DFT results

With DD-PBE0 on HSE06 geometries, we obtain for a N atom occupying an O lattice site next to a H interstitial in monoclinic zirconia (charge +1, spin 1/2, on the O site with 3 Zr at a mean 2.09 Å, about C1 symmetry, nucleus: O with 4 Zr at 2.17 to 2.32 Å and 1 H at 2.31 Å, 2.79 Å from the atom with the most spin) (remark: this charge is never the stable one) an isotropic ¹⁷O hyperfine constant A_iso of -2.35 MHz, an anisotropic ¹⁷O hyperfine coupling constant b (A∥ = a + 2b) of -1.85 MHz, a ¹⁷O quadrupolar coupling constant CQ of -0.69 MHz and a net unpaired spin inside the atomic Voronoi polyhedron of 0.008 electrons.
With DD-PBE0 on HSE06 geometries, we obtain for a Pt atom occupying a Si lattice site in quartz (silica) (P3_221, #154) (charge +1, spin 1/2, about C2 symmetry, nucleus: O with 2 Si at 1.60 to 1.61 Å, 4.27 Å from the atom with the most spin, mean of 2 alike) (remark: the ground state is unsure) an isotropic ¹⁷O hyperfine constant A_iso of -4.69 MHz, an anisotropic ¹⁷O hyperfine coupling constant b (A∥ = a + 2b) of -2.64 MHz, a ¹⁷O quadrupolar coupling constant CQ of -5.25 MHz and a net unpaired spin inside the atomic Voronoi polyhedron of 0.013 electrons.
Calculations on a Sn atom occupying a Ga lattice site next to a F interstitial in IGZO (InGaZnO4) (P2/m, #10) (Ga and Zn ordered in rows, charge +1, spin 1/2, about Cs symmetry, nucleus: O with 1 Ga at 1.90 Å and 2 Zn at 1.99 Å, 2.22 Å from the atom with the most spin) with r²SCAN on HSE06 geometries (remark: in a test radical the isotropic part was over 25% off the all-electron value) yield an isotropic ¹⁷O hyperfine constant A_iso of -81.8 MHz and an anisotropic ¹⁷O hyperfine coupling constant b (A∥ = a + 2b) of -70.1 MHz.
Calculations on a vacancy on the O sublattice next to a vacancy on the O sublattice in HZO (HfZrO4) (Pc, #7) (polar orthorhombic phase, Hf and Zr in alternate (001) planes, charge +1, spin 1/2, on the O site with 1 Hf and 2 Zr at a mean 2.11 Å and the O site with 2 Hf and 2 Zr at a mean 2.19 Å, about C1 symmetry, nucleus: O with 2 Hf at 2.06 to 2.11 Å and 1 Zr at 2.11 Å, 3.29 Å from the atom with the most spin) with HSE06 hybrid DFT yield an isotropic ¹⁷O hyperfine constant A_iso of -6.60 MHz, an anisotropic ¹⁷O hyperfine coupling constant b (A∥ = a + 2b) of -3.68 MHz, a ¹⁷O quadrupolar coupling constant CQ of 1.16 MHz, a ηQ of 0.15, a net unpaired spin inside the atomic Voronoi polyhedron of 0.038 electrons and a s-projected spin magnetization within the atom's PAW sphere of 0.001 electrons.
With DD-PBE0 on HSE06 geometries, we obtain for a C atom occupying an Al lattice site next to a vacancy on the Al sublattice in alpha-alumina (R-3c, #167) (charge -1, spin 1/2, about C1 symmetry, nucleus: O with 4 Al at 1.86 to 2.05 Å, 2.32 Å from the atom with the most spin) an isotropic ¹⁷O hyperfine constant A_iso of -28.8 MHz, an anisotropic ¹⁷O hyperfine coupling constant b (A∥ = a + 2b) of -19.5 MHz, a ¹⁷O quadrupolar coupling constant CQ of 3.05 MHz and a net unpaired spin inside the atomic Voronoi polyhedron of 0.109 electrons.
Calculations on a vacancy on the Ga sublattice in β-gallium oxide (charge +2, spin 3/2, on the Ga site with 4 O at a mean 1.84 Å, about C1 symmetry, nucleus: O with 2 Ga at 1.98 to 2.00 Å, with the most spin) with DD-PBE0 on HSE06 geometries (remark: a lower, rearranged state exists; the state is in doubt; the ground state is unsure) yield an isotropic ¹⁷O hyperfine constant A_iso of -15.3 MHz, an anisotropic ¹⁷O hyperfine coupling constant b (A∥ = a + 2b) of -45.6 MHz, a ¹⁷O quadrupolar coupling constant CQ of -15.0 MHz and a net unpaired spin inside the atomic Voronoi polyhedron of 0.953 electrons.
Calculations on a Ti interstitial in baddeleyite-type hafnium oxide (charge +3, spin 1/2, about C1 symmetry, nucleus: O with 1 Ti at 2.15 Å and 4 Hf at 2.20 to 2.44 Å, 2.15 Å from the atom with the most spin) with PBEsol on HSE06 geometries yield an isotropic ¹⁷O hyperfine constant A_iso of -0.26 MHz, an anisotropic ¹⁷O hyperfine coupling constant b (A∥ = a + 2b) of -4.02 MHz, a ¹⁷O quadrupolar coupling constant CQ of -2.51 MHz and a net unpaired spin inside the atomic Voronoi polyhedron of 0.032 electrons.
Calculations on a Zn atom occupying a Si lattice site in disilicon dinitride oxide (Si2N2O) (Cmc2_1, #36) (charge +1, spin 3/2, about C1 symmetry, nucleus: O with 2 Si at 1.61 to 1.64 Å, 3.57 Å from the atom with the most spin) with DD-PBE0 on HSE06 geometries (remark: not fully relaxed) yield an isotropic ¹⁷O hyperfine constant A_iso of -5.12 MHz, an anisotropic ¹⁷O hyperfine coupling constant b (A∥ = a + 2b) of -1.45 MHz, a ¹⁷O quadrupolar coupling constant CQ of -5.15 MHz and a net unpaired spin inside the atomic Voronoi polyhedron of 0.024 electrons.
With DD-PBE0 on HSE06 geometries, we obtain for a vacancy of O in alpha-quartz GeO2 (P3121) (charge +1, spin 1/2, about C1 symmetry, nucleus: O with 2 Ge at 1.74 to 1.76 Å, 1.76 Å from the atom with the most spin) (remark: this charge is never the stable one) an isotropic ¹⁷O hyperfine constant A_iso of -81.8 MHz, an anisotropic ¹⁷O hyperfine coupling constant b (A∥ = a + 2b) of -11.9 MHz, a ¹⁷O quadrupolar coupling constant CQ of -7.76 MHz and a net unpaired spin inside the atomic Voronoi polyhedron of 0.073 electrons.
With HSE06 hybrid DFT, we obtain for a vacancy of Si in ZrSiO4 (I41/amd) (charge -3, spin 1/2, about Cs symmetry, nucleus: O with 2 Zr at 2.06 to 2.15 Å and 1 O at 2.23 Å, with the most spin) (remark: this charge is never the stable one) an isotropic ¹⁷O hyperfine constant A_iso of -63.9 MHz, an anisotropic ¹⁷O hyperfine coupling constant b (A∥ = a + 2b) of -130 MHz, a ¹⁷O quadrupolar coupling constant CQ of -14.7 MHz, a ηQ of 0.24, a net unpaired spin inside the atomic Voronoi polyhedron of 0.875 electrons and a s-projected spin magnetization within the atom's PAW sphere of 0.014 electrons.
With PBEsol on HSE06 geometries, we obtain for a Mg atom occupying a Ti lattice site in rutile (titanium dioxide) (charge -1, spin 1/2, about Cs symmetry, nucleus: O with 3 Ti at 1.93 to 1.99 Å, 2.72 Å from the atom with the most spin, mean of 2 alike) (remark: this charge is never the stable one) an isotropic ¹⁷O hyperfine constant A_iso of -5.00 MHz, an anisotropic ¹⁷O hyperfine coupling constant b (A∥ = a + 2b) of -7.28 MHz, a ¹⁷O quadrupolar coupling constant CQ of 1.03 MHz and a net unpaired spin inside the atomic Voronoi polyhedron of 0.045 electrons.
Calculations on a C atom occupying a N lattice site next to an O interstitial in beta-silicon nitride (charge +2, spin 1/2, on the N site with 3 Si at a mean 1.73 Å, about C1 symmetry, nucleus: O with 1 C at 1.38 Å and 2 Si at 1.78 to 1.81 Å, part of the defect, 1.38 Å from the atom with the most spin) with DD-PBE0 on HSE06 geometries yield an isotropic ¹⁷O hyperfine constant A_iso of -6.00 MHz, an anisotropic ¹⁷O hyperfine coupling constant b (A∥ = a + 2b) of -9.41 MHz, a ¹⁷O quadrupolar coupling constant CQ of 9.30 MHz and a net unpaired spin inside the atomic Voronoi polyhedron of 0.048 electrons.
Calculations on N on O's site in hexagonal La2O3 (P-3m1) (charge 0, spin 1/2, on the O site with 6 La at a mean 2.73 Å, about D3d symmetry, nucleus: O with 4 La at 2.37 to 2.43 Å, 3.14 Å from the atom with the most spin, mean of 6 alike) with r²SCAN on HSE06 geometries (remark: in a test radical the isotropic part was over 25% off the all-electron value) yield an isotropic ¹⁷O hyperfine constant A_iso of -1.03 MHz and an anisotropic ¹⁷O hyperfine coupling constant b (A∥ = a + 2b) of -1.36 MHz.
Calculations on a vacancy of Sr in tetragonal SrTiO3 (I4/mcm) (charge -1, spin 1/2, about C1 symmetry, nucleus: O with 2 Ti at 2.08 to 2.09 Å and 2 Sr at 2.72 to 2.78 Å, with the most spin) with r²SCAN on HSE06 geometries (remark: this charge is never the stable one; some of the distortion may be the host's own; in a test radical the isotropic part was over 25% off the all-electron value) yield an isotropic ¹⁷O hyperfine constant A_iso of -83.3 MHz and an anisotropic ¹⁷O hyperfine coupling constant b (A∥ = a + 2b) of -105 MHz.
Calculations on a N atom occupying an O lattice site in cubic yttrium oxide (charge 0, spin 1/2, about C1 symmetry, nucleus: O with 4 Y at 2.26 to 2.33 Å, 3.04 Å from the atom with the most spin) with HSE06 hybrid DFT yield an isotropic ¹⁷O hyperfine constant A_iso of -8.72 MHz, an anisotropic ¹⁷O hyperfine coupling constant b (A∥ = a + 2b) of -4.60 MHz, a ¹⁷O quadrupolar coupling constant CQ of 0.65 MHz, a ηQ of 0.61, a net unpaired spin inside the atomic Voronoi polyhedron of 0.026 electrons and a s-projected spin magnetization within the atom's PAW sphere of 0.001 electrons.
With PBEsol on HSE06 geometries, we obtain for P on Si's site in HfSiO4 (I41/amd) (charge -2, spin 1/2, about C1 symmetry, nucleus: O with 2 Hf at 1.93 to 2.01 Å, 2.62 Å from the atom with the most spin) (remark: this charge is never the stable one) an isotropic ¹⁷O hyperfine constant A_iso of -28.9 MHz, an anisotropic ¹⁷O hyperfine coupling constant b (A∥ = a + 2b) of -3.11 MHz, a ¹⁷O quadrupolar coupling constant CQ of 1.22 MHz and a net unpaired spin inside the atomic Voronoi polyhedron of 0.034 electrons.
Calculations on a C atom occupying an O lattice site in magnesium oxide (MgO) (charge 0, spin 1, about D3d symmetry, nucleus: O with 6 Mg at 2.10 to 2.14 Å, 2.97 Å from the atom with the most spin, mean of 6 alike) with DD-PBE0 on HSE06 geometries yield an isotropic ¹⁷O hyperfine constant A_iso of -8.89 MHz, an anisotropic ¹⁷O hyperfine coupling constant b (A∥ = a + 2b) of -3.18 MHz, a ¹⁷O quadrupolar coupling constant CQ of 0.30 MHz and a net unpaired spin inside the atomic Voronoi polyhedron of 0.036 electrons.
Calculations on a substitutional O impurity next to a monovacancy in cubic diamond (carbon) (charge -1, spin 3/2, about Cs symmetry, nucleus: O with 2 C at 1.42 Å, part of the defect, 2.05 Å from the atom with the most spin) with PBEsol on HSE06 geometries (remark: the ground state is unsure) yield an isotropic ¹⁷O hyperfine constant A_iso of -54.1 MHz, an anisotropic ¹⁷O hyperfine coupling constant b (A∥ = a + 2b) of -6.83 MHz, a ¹⁷O quadrupolar coupling constant CQ of -11.2 MHz and a net unpaired spin inside the atomic Voronoi polyhedron of 0.145 electrons.
With HSE06 hybrid DFT, we obtain for a Ga atom occupying an In lattice site in bixbyite indium oxide (charge +1, spin 1/2, on the In site with 6 O at a mean 2.18 Å, about C1 symmetry, nucleus: O with 1 Ga at 2.13 Å and 2 In at 2.23 to 2.34 Å, with the most spin) an isotropic ¹⁷O hyperfine constant A_iso of -43.2 MHz, an anisotropic ¹⁷O hyperfine coupling constant b (A∥ = a + 2b) of -113 MHz, a ¹⁷O quadrupolar coupling constant CQ of -12.7 MHz, a ηQ of 0.11, a net unpaired spin inside the atomic Voronoi polyhedron of 0.751 electrons and a s-projected spin magnetization within the atom's PAW sphere of 0.011 electrons.